crystal	symmetry	case	method	remark	result
bilayer model 2 of a-SiO2 on top of a-InGaZnO4	-	O vacancy with 2 N in place of 2 O beside it (charge 0; 2.6 Å into the amorphous InGaZnO4 from the interface; nearest its centre are Ga at 1.0 Å, N at 1.1 Å and N at 2.0 Å) in a stack	PBEsol on HSE06 geometries	atoms' shifts narrowly missed their lab check; one small model of the interface; includes a wider rearrangement of the stack; atoms move off their sites	initial-state O 1s binding-energy shift caused by the defect (one atom 3.5 Å from the defect's centre, the higher in value of 2 sorts there) 0.33 eV; initial-state O 1s binding-energy shift caused by the defect (one atom 3.6 Å from the defect's centre) -0.26 eV; initial-state Ga 2p binding-energy shift caused by the defect (one atom 3.7 Å from the defect's centre) -0.16 eV; initial-state O 1s binding-energy shift caused by the defect (one atom 4.0 Å from the defect's centre) -0.71 eV; initial-state O 1s binding-energy shift caused by the defect (one atom 4.2 Å from the defect's centre) 0.21 eV; initial-state O 1s binding-energy shift caused by the defect (one atom 4.3 Å from the defect's centre) -0.05 eV
Ca- and W-codoped o-HfO2 (Pca2₁), Ca at 6.25% and W at 6.25% of the cation sublattice	-	zero stress, single Hf28Ca2W2O64 SQS cell, homogeneous polarization switching with polar and spacer layers interchanged	r2SCAN+rVV10	this method missed its lab check; another path to the same state is lower; real films switch at far lower fields	intrinsic coercive field from the path's steepest slope (forward) 11.3 MV/cm; intrinsic coercive field from the path's steepest slope (backward) 12.5 MV/cm
lone Al adatom on stepped Ir(111) at the B step (triangular microfacet)	-	-	transition-state theory on RPBE with r2SCAN+rVV10's prefactor	the same calculation in r2SCAN+rVV10 missed its lab check on barriers	rate per path of hopping along the step's foot (25 °C) 1.7e+08 s⁻¹; rate per path of hopping along the step's foot (100 °C) 1.2e+09 s⁻¹; rate per path of hopping along the step's foot (250 °C) 1.1e+10 s⁻¹; rate per path of hopping along the step's foot (400 °C) 3.8e+10 s⁻¹
Cu substituting for Ni at the coincidence interface of NiAl(110) with Ta-terminated WC-type TaN(0001)	-	one solute atom per 1.51 nm², matched at 13:20 surface cells, rotated by 16.1°, TaN strained by 1.5% and -0.6%	r2SCAN	not checked against measurements; an idealized interface, with no sites tried inside the TaN	segregation energy from a substitutional site in bulk NiAl (negative if bound) (most stable site) -0.19 eV
amorphous oxide with a metal composition of In:Ga:Zn = 2:3:1	-	O atom (neighbours Ga at 1.80 Å (which has 4 O), Ga at 1.85 Å (4 O), In at 2.28 Å (5 O); 3.38 Å from the defect) at an O vacancy (charge +2; the missing O was bonded to 1 In and 2 Ga; nearest metals Ga at 2.4 Å, In at 2.5 Å, Ga at 3.4 Å, In at 3.4 Å and Ga at 3.4 Å)	r2SCAN with half a core hole	such values missed their lab check; a learned potential made the glass; includes a lasting rearrangement of the glass	shift of the onset of the O K-edge absorption (relative to the same atom without the defect) 0.39 eV; shift of the centroid of the O K-edge absorption (relative to the same atom without the defect) 0.29 eV
H-capped Ge(111) surface, one H per top-layer Ge atom	-	reaction Ge-H* + InMe3 → Ge-InMe2* + CH4 (ligand exchange on a hydrogen-ended surface), surface supercell of 1.25 nm²	r2SCAN+rVV10	-	H-C distance at the transition state (a bond that the reaction forms) 1.65 Å; In-Ge distance at the transition state (a bond that the reaction forms) 3.09 Å; Ge-H distance at the transition state (a bond that the reaction breaks) 1.83 Å; In-C distance at the transition state (a bond that the reaction breaks) 2.36 Å; lower bound on the transition state's imaginary frequency 1033 cm-1
CHOH adsorbed on Mo(321) with an I precoverage of 5.4 nm⁻²	-	A = 1.11 nm²	optB88-vdW//rev-vdW-DF2	the same calculation in rev-vdW-DF2 missed its lab check on clean surfaces	formation energy (against CH4(g), H2O(g) and H2(g)) 1.77 eV; change in adsorption energy from the clean surface (positive if weaker) 0.84 eV
bare Co(0001)	-	Hf atom (bonded to 10 C and 2 Cl, and to 2 Co of the surface) of intact adsorbed HfCp2Cl2, coverage 1.19 per nm²	RPBE ΔSCF on r2SCAN+rVV10 geometries	not checked against measurements; less sure for a transition metal in a compound	core-level Hf 4f7/2 binding-energy shift (relative to Hf bonded to 2 Cl and 10 C in gaseous HfCp2Cl2, after adding the adsorbate-free surface's work function) -0.86 eV
amorphous oxide with a metal composition of In:Ga:Zn = 1:1:2	-	random atom, free of defects	HSE06 ΔSCF on r2SCAN geometries	not checked against measurements; a learned potential made the glass	core-level O 1s binding-energy shift (relative to its element's mean in the defect-free film, mean over 64 sites) -0.04 eV; core-level O 1s binding-energy shift (relative to its element's mean in the defect-free film, lowest of 64 sites) -1.02 eV; core-level O 1s binding-energy shift (relative to its element's mean in the defect-free film, highest of 64 sites) 1.54 eV; scatter (1σ) of the core-level O 1s binding-energy shift (over 64 sites) 0.45 eV; core-level O 1s binding-energy shift (relative to its element's mean in the defect-free film, mean over the 5 sites where it's bonded to 2 Ga and 1 Zn) 0.35 eV
a-Si:H with C_H = 10 at.% (simulation cell: H12Si108)	-	reaction Si-H + NH3 → Si-NH2 + H2 of one molecule with one Si-H bond, at one 1.5 Å bond picked for a low transition state, with the attacked Si bonded to H at 1.50, Si at 2.35, Si at 2.36 and Si at 2.38 Å, and the leaving H to 1 Si, with the molecule beside it, before it reacts	r2SCAN+rVV10	a learned potential made the glass; other bonds change too	distance from the attacked Si to the leaving H 1.50 Å; distance from the attacked Si to the molecule's N 4.97 Å; distance from the molecule's N to the transferred H 1.03 Å; distance from the leaving H to the transferred H 3.39 Å
zircon-type HfSiO4	-	Si-on-Hf antisite defect, total magnetic moment 1 μB for q = -1 and 0 μB for q = -2	r2SCAN	this method missed its lab check	transition level above valence band (-1/-2) 4.75 eV; transition level below conduction band (-1/-2) 1.24 eV
H at an interstitial site in amorphous In-W oxide (In:W = 14:1 at. ratio)	-	sample #2, 156 atoms	r2SCAN + transition-state theory	a learned potential made the glass; not checked against measurements	ratio of the proton's diffusivity to the deuteron's (at 100 °C) 1.6; ratio of the proton's diffusivity to the deuteron's (at 200 °C) 1.5; ratio of the proton's diffusivity to the deuteron's (at 300 °C) 1.5; ratio of the proton's diffusivity to the deuteron's (at 400 °C) 1.4
amorphous GaZnO_x (Ga/Zn = 2/1)	-	O atom (neighbours Ga at 1.94 Å (which has 4 O), Ga at 1.96 Å (4 O), Ga at 1.99 Å (4 O)), quenched structure 3, no defects, broadening of 1 eV, energy axis shifted so the ZnO peak matches experiment	r2SCAN with a full core hole	such values missed their lab check; a learned potential made the glass	onset of the O K-edge absorption (where the cross-section reaches 0.25 Mb) 533.02 eV; centroid of the O K-edge absorption (over 528 to 548 eV) 538.31 eV; peak energy of the O K-edge absorption (1st of 2 peaks) 534.5 eV; peak energy of the O K-edge absorption (2nd of 2 peaks) 538.4 eV
amorphous In-Ga-Zn oxide (In:Ga:Zn = 5:1:6)	-	O atom (bonded to 1 In, 1 Ga and 1 Zn at 1.85 to 2.12 Å), defect-free, quenched sample 5	r2SCAN with semicore states	such values missed their lab check; a learned potential made the glass; the sign means little, as η is near 1	quadrupole coupling C_Q of ¹⁷O 4.68 MHz
Mo substituting for Al at the coincidence interface of RuAl(110) with O-terminated α-quartz SiO2(0001)	-	one solute atom per 1.26 nm², matched at 10:6 surface cells, rotated by 0°, SiO2 strained by 1.1% and -1%	PBEsol	not checked against measurements; an idealized interface, with no sites tried inside the SiO2; the partner has distorted; the interface was relaxed in a higher electronic state	segregation energy from a substitutional site in bulk RuAl (negative if bound) (most stable site) 0.41 eV
Hf0.5Zr0.5O2 + 6.25 at.% Al + 6.25 at.% Ta (cation basis), orthorhombic Pbca, antipolar	-	in-plane lattice fixed to the polar phase's (001) plane at 0% biaxial strain, most stable orientation of this phase, one Hf14Zr14Al2Ta2O64 special quasirandom structure	r2SCAN+rVV10	-	effective coordination number of Al 5.5; mean bond length of Al 1.981 Å; effective coordination number of Hf 6.8; mean bond length of Hf 2.132 Å; effective coordination number of Zr 6.8; mean bond length of Zr 2.144 Å
the reaction SiHI3* → SiI3* + H* on Si-terminated ZrSi2(021) (axes c < a < b)	-	-	optB88-vdW//rev-vdW-DF2	not checked against measurements	reaction energy (each species adsorbed separately) -1.25 eV
surface dissociation step CH2NH* + * → CHNH* + H* on Al/Ru-terminated RuAl(110)	-	-	rev-vdW-DF2	not checked against measurements	reaction energy (each species adsorbed separately) -0.53 eV
amorphous Si3N4 at surface coverages of 4.3 nm⁻² for NH2 and 4.3 nm⁻² for NH	-	band of the antisymmetric Hf-Cl stretch of Cl bonded to Hf (mixed with the Hf-N stretch of NH2 bonded to Hf and Si; one mode per cell) at the reacting site after the step N-H* + HfCl4 → N-HfCl3* + HCl, simulation cell of 1.2 nm²	r2SCAN+rVV10	such values missed their lab check in r2SCAN+rVV10; one small patch, and a learned potential made the glass; the product may have lower forms; less sure, as it couples to atoms that were held	harmonic wavenumber 359 cm-1; harmonic wavenumber with D in place of H 337 cm-1
amorphous oxide with a metal composition of In:Ga:Zn = 3:2:1	-	O atom (bonded to 3 In; 3.54 Å from the defect) at interstitial H (charge -1; as H on metal; nearest metals Ga at 1.6 Å, Ga at 2.9 Å, In at 3.0 Å, Zn at 3.5 Å and Ga at 3.5 Å)	HSE06 on r2SCAN geometries	such values missed their lab check; a learned potential made the glass; usually not the lowest form at this charge	quadrupole coupling C_Q of ¹⁷O 5.73 MHz
single Ni atom adsorbed on V(110)	-	-	transition-state theory on RPBE with PBEsol's prefactor	the same calculation in r2SCAN+rVV10 missed its lab check on barriers; the slab's magnetism may be an artefact	rate per path of hopping in the easiest direction (25 °C) 9.6e+06 s⁻¹; rate per path of hopping in the easiest direction (100 °C) 1.1e+08 s⁻¹; rate per path of hopping in the easiest direction (250 °C) 1.9e+09 s⁻¹; rate per path of hopping in the easiest direction (400 °C) 9.1e+09 s⁻¹
polar orthorhombic (Pca21) HfO2	-	clamped to the polar phase's (101) plane at +3% biaxial strain, in its own lowest orientation	HSE06 on r2SCAN+rVV10 geometries	not checked against measurements	computed band gap 6.02 eV
wurtzite-structure BeO with 33.3% of its cation sites occupied by Zn	-	fully relaxed, one Be32Zn16O48 SQS, uniform switching through the layered hexagonal (P6_3/mmc) structure	LDA	-	spontaneous polarization (half the charge switched along c) 111.5 μC/cm²
amorphous InZnO_x (In/Zn = 1/2)	-	O atom (bonded to 3 In and 1 Zn; 3.46 Å from the defect) at an O vacancy holding one H (charge -1; as H on metal; the missing O was bonded to 2 In and 2 Zn; nearest metals Zn at 1.9 Å, In at 2.1 Å, Zn at 2.4 Å, In at 2.5 Å and Zn at 2.9 Å)	r2SCAN	not checked against measurements; a learned potential made the glass; it may ionize in a larger cell; metals trap two of the electrons, and in HSE06 such forms are almost never as stable as charge +1; includes a lasting rearrangement of the glass; without the cell's charged background, about 0.2 eV higher per unit of positive charge; with the core hole its sign may differ	initial-state O 1s binding-energy shift (relative to its element's mean in the defect-free film) -0.04 eV; initial-state O 1s binding-energy shift (relative to the same atom without the defect) 0.06 eV
rutile GeO2	P42/mnm	W on Ge's site, charge +1, spin 1/2, about D2h symmetry, nucleus: O with 3 Ge at 1.85 to 1.92 Å, 4.51 Å from the atom with the most spin, mean of 4 alike	DD-PBE0 on HSE06 geometries	-	isotropic ¹⁷O hyperfine coupling a -1.37 MHz; axial ¹⁷O hyperfine coupling b (A∥ = a + 2b) -0.51 MHz; quadrupole coupling eQVzz/h of ¹⁷O 7.88 MHz; net spin on the atom (in its Voronoi cell) 0.002 electrons
wurtzite AlN	P63mc	Ru-on-Al substitution, charge +2, spin 1/2, about Cs symmetry, nucleus: N with 1 Ru at 1.86 Å and 3 Al at 1.96 to 2.01 Å, 1.86 Å from the atom with the most spin	r2SCAN on HSE06 geometries	in a test radical the isotropic part was over 25% off the all-electron value	isotropic ¹⁴N hyperfine coupling a 4.29 MHz; axial ¹⁴N hyperfine coupling b (A∥ = a + 2b) 5.70 MHz
dangling bond on a Ge atom bonded to three O, with Br added, near the interface of GeO2 on Ge(001)	-	3.6 Å from interface 2 on the amorphous GeO2 side	HISS	one site in one model; shallow levels aren't counted; a lower structure may be missing	stable charge across the gap of Ge 0.00 e
TaN	P-62m	K on Ta's site, the lowest of the inequivalent sites	r2SCAN	not checked against measurements; may not be converged with the cell's size	solution energy (against bulk K and bulk Ta) 5.27 eV
Cl substituting for Cu at the coincidence interface of Al-terminated θ-CuAl2(001) with O-terminated α-quartz SiO2(0001)	-	substituting for Cu 0.8 Å from the interface plane, one solute atom per 1.08 nm², matched at 3:5 surface cells, rotated by 15°, SiO2 strained by 3.5% and -0.4%	r2SCAN	not checked against measurements; an idealized interface, with no sites tried inside the SiO2; the partner has distorted; a lower structure may exist; the solute relaxes over 1 Å off that site	segregation energy from its most stable form, off the lattice sites beside an empty Cu site, in bulk CuAl2 (negative if bound) -2.82 eV
elementary step SiICH3(ad) → CH3(ad) + SiI(ad) on HfSi(210) terminated by Si atoms (axis order b < c < a)	-	-	r2SCAN+rVV10//rev-vdW-DF2	the same calculation in rev-vdW-DF2 missed its lab check	activation barrier from the adsorbed reactant 1.50 eV
Ge-Ce co-doped m-Hf0.5Zr0.5O2 (P21/c), 6.25 cat% Ge and 6.25 cat% Ce	-	fully relaxed, single Hf14Zr14Ge2Ce2O64 SQS	HSE06	-	mean static permittivity (at fixed strain) 19.2; lowest principal static permittivity (at fixed strain) 16.5; middle principal static permittivity (at fixed strain) 19.3; highest principal static permittivity (at fixed strain) 21.8
AlIn3As4	P-43m	Au-on-In substitution, ordered alloy, elemental reference states for all atomic chemical potentials	r2SCAN+rVV10 with HSE06 band edges	not checked against measurements	formation energy with Fermi level in mid gap 2.15 eV; most stable charge with Fermi level in mid gap 0.00 e